PBE gives NbCr2AlP4 (Pm) (P = 6 GPa) a cell volume per atom of 14.3 A^3/atom.

r2SCAN gives ZnS (P3m1) (-3.6% biaxial strain in the (0001) plane) an εzz (z normal to the (0001) plane) of 2.329 %.

PBE+D3(BJ) gives CuRuPCl (Pmm2) a cell volume per atom of 17.8 A^3/atom.

PET-OMat-S (machine-learned potential) gives TaP (P-6m2) (+2.4% biaxial strain in the (0001) plane) a cell volume per atom of 16.5 A^3/atom.

PBEsol predicts that L12 PtAu3 (under uniaxial strain of +1% in the [111] direction) has a cell volume per atom of 16.7 A^3/atom.

PBE+D3(BJ) gives MnReS4 (P-1) a cell volume per atom of 16.8 A^3/atom.

GFN1-xTB (tight binding) gives In5ScN6 (P31m) an elastic constant C44 of 18.46 GPa, a Hill-averaged Poisson ratio of 0.347, a polycrystalline P-wave velocity of 4.178 km s⁻¹, a polycrystalline shear wave velocity of 2.021 km s⁻¹ and a θD from elastic constants of 276.6 K.

optB88-vdW gives rhombohedral MoS2 a lowest zone-centre optic mode frequency (negative when imaginary) of 274.4 cm-1.